Computed values

When tantalum niobium tungsten carbide (Ta2NbW2C5) in R-3m (at 10 GPa) is calculated with DFT-PBEsol, the near-Fermi-level density of states (DOS, window half-width ≈ 0.2 eV) is 0.312 states/eV per atom. When strontium nickel molybdenum sulfide (Sr2NiMoS6) in Fm-3m is calculated with RPBE, the near-Fermi-level density of states (DOS, window half-width ≈ 0.2 eV) is 0.686 states/eV per atom. When the Mg-In compound MgIn3 in Pm-3m is calculated with DFT-r2SCAN, the near-Fermi-level density of states (DOS, window half-width ≈ 0.2 eV) is 0.354 states/eV per atom and the ⟨vF⟩ is 13.44 10⁵ m/s. When B2 AlCo in Pm-3m is calculated with WC, the near-Fermi-level density of states (DOS, window half-width ≈ 0.2 eV) is 0.505 states/eV per atom and the ⟨vF⟩ is 3.005 10⁵ m/s. We ran DFT-r2SCAN on Ge2SiC in R3m and found that its near-Fermi-level density of states (DOS, window half-width ≈ 0.2 eV) is 0.105 states/eV per atom. When ZrHfCN in P3m1 is calculated with DFT-PBE, the near-Fermi-level density of states (DOS, window half-width ≈ 0.2 eV) is 0.318 states/eV per atom and the ⟨vF⟩ is 5.072 10⁵ m/s. We ran optB86b-vdW on vanadium arsenide (VAs2) in P6_222 and found that its near-Fermi-level density of states (DOS, window half-width ≈ 0.2 eV) is 0.754 states/eV per atom. When body-centered tetragonal Sn in I4/mmm is calculated with DFT-r2SCAN, the near-Fermi-level density of states (DOS, window half-width ≈ 0.2 eV) is 0.496 states/eV per atom and the ⟨vF⟩ is 16.15 10⁵ m/s. When Zr6CN3 in R3 (+0.75% uniaxial strain along [0001]) is calculated with DFT-r2SCAN, the near-Fermi-level density of states (DOS, window half-width ≈ 0.2 eV) is 0.597 states/eV per atom, the E(ε) − E(0) is 0.751 meV atom⁻¹ and the tension-positive uniaxial stress is 2.319 GPa. We ran DFT-PBE on cobalt nickel silicide (Co3NiSi4) in R3 (+3% uniaxial strain along [1-100], other dimensions held) and found that its near-Fermi-level density of states (DOS, window half-width ≈ 0.2 eV) is 0.411 states/eV per atom and its tension-positive uniaxial stress is 9.486 GPa. When the Ni-Ga-Al compound Ni2GaAl2 in P3m1 is calculated with DFT-PBE, the near-Fermi-level density of states (DOS, window half-width ≈ 0.2 eV) is 0.265 states/eV per atom. We ran DFT-PBEsol on tungsten titanium germanide (WTiGe2) in Pmm2 and found that its near-Fermi-level density of states (DOS, window half-width ≈ 0.2 eV) is 0.413 states/eV per atom and its ⟨vF⟩ is 5.766 10⁵ m/s.